DFT results

CdInSbTe (R3m, rhombohedral), mobile holes (h⁺); HSE06+SOC; absolute Seebeck coefficient S(T = 900 K) at doping level N = 1e+18 cm⁻³: 298 μV/K; absolute Seebeck coefficient S(T = 900 K) at doping level N = 1e+19 cm⁻³: 359 μV/K; absolute Seebeck coefficient S(T = 900 K) at doping level N = 1e+20 cm⁻³: 190 μV/K; absolute Seebeck coefficient S(T = 900 K) at doping level N = 1e+21 cm⁻³: 70 μV/K
Ba₂BiInSe₅ (Cmc2₁, orthorhombic), mobile holes (h⁺); r2SCAN+SOC; absolute Seebeck coefficient S(T = 900 K) at doping level N = 1e+18 cm⁻³: 676 μV/K; absolute Seebeck coefficient S(T = 900 K) at doping level N = 1e+19 cm⁻³: 482 μV/K; absolute Seebeck coefficient S(T = 900 K) at doping level N = 1e+20 cm⁻³: 285 μV/K; absolute Seebeck coefficient S(T = 900 K) at doping level N = 1e+21 cm⁻³: 101 μV/K
In2Te2Se (I41md), electrons; r2SCAN+SOC; absolute Seebeck coefficient S(T = 900 K) at doping level N = 1e+18 cm⁻³: -680 μV/K; absolute Seebeck coefficient S(T = 900 K) at doping level N = 1e+19 cm⁻³: -483 μV/K; absolute Seebeck coefficient S(T = 900 K) at doping level N = 1e+20 cm⁻³: -289 μV/K; absolute Seebeck coefficient S(T = 900 K) at doping level N = 1e+21 cm⁻³: -114 μV/K
AgCuGa₂O₄ (P6̄m2, hexagonal), mobile holes (h⁺); r2SCAN+SOC (remark: The undoped crystal's own electrons and holes change the coefficient by 10 μV/K or more up to 10¹⁹ per cm³ at 600 K and up to 10²⁰ at 900 K, and the second set's often at heavier doping and lower temperature too. Those values, of which some even have their sign reversed, hang on the gap, and on giving electrons and holes the same relaxation time. r2SCAN usually makes a gap too narrow. HSE06 gives these bands a gap of 1.64 eV); absolute Seebeck coefficient S(T = 900 K) at doping level N = 1e+18 cm⁻³: -181 μV/K; absolute Seebeck coefficient S(T = 900 K) at doping level N = 1e+19 cm⁻³: 14 μV/K; absolute Seebeck coefficient S(T = 900 K) at doping level N = 1e+20 cm⁻³: 415 μV/K; absolute Seebeck coefficient S(T = 900 K) at doping level N = 1e+21 cm⁻³: 238 μV/K
Bi₄V₂O₁₁ (P1̄, triclinic), mobile holes (h⁺); HSE06+SOC; absolute Seebeck coefficient S(T = 900 K) at doping level N = 1e+18 cm⁻³: 773 μV/K; absolute Seebeck coefficient S(T = 900 K) at doping level N = 1e+19 cm⁻³: 574 μV/K; absolute Seebeck coefficient S(T = 900 K) at doping level N = 1e+20 cm⁻³: 376 μV/K; absolute Seebeck coefficient S(T = 900 K) at doping level N = 1e+21 cm⁻³: 181 μV/K
UO₂(H₂AsO₄)₂·H₂O (C2/c, monoclinic), mobile holes (h⁺); r2SCAN+SOC (remark: The holes are so heavy that they may hop rather than move in bands, which the calculation assumes); absolute Seebeck coefficient S(T = 900 K) at doping level N = 1e+18 cm⁻³: 770 μV/K; absolute Seebeck coefficient S(T = 900 K) at doping level N = 1e+19 cm⁻³: 572 μV/K; absolute Seebeck coefficient S(T = 900 K) at doping level N = 1e+20 cm⁻³: 373 μV/K; absolute Seebeck coefficient S(T = 900 K) at doping level N = 1e+21 cm⁻³: 172 μV/K
SrGa₂S₄ (Cccm, orthorhombic), mobile holes (h⁺); HSE06+SOC; absolute Seebeck coefficient S(T = 900 K) at doping level N = 1e+18 cm⁻³: 743 μV/K; absolute Seebeck coefficient S(T = 900 K) at doping level N = 1e+19 cm⁻³: 545 μV/K; absolute Seebeck coefficient S(T = 900 K) at doping level N = 1e+20 cm⁻³: 347 μV/K; absolute Seebeck coefficient S(T = 900 K) at doping level N = 1e+21 cm⁻³: 154 μV/K
gamma-WO₃, negative charge carriers (e⁻); HSE06+SOC; absolute Seebeck coefficient S(T = 900 K) at doping level N = 1e+18 cm⁻³: -647 μV/K; absolute Seebeck coefficient S(T = 900 K) at doping level N = 1e+19 cm⁻³: -448 μV/K; absolute Seebeck coefficient S(T = 900 K) at doping level N = 1e+20 cm⁻³: -252 μV/K; absolute Seebeck coefficient S(T = 900 K) at doping level N = 1e+21 cm⁻³: -83 μV/K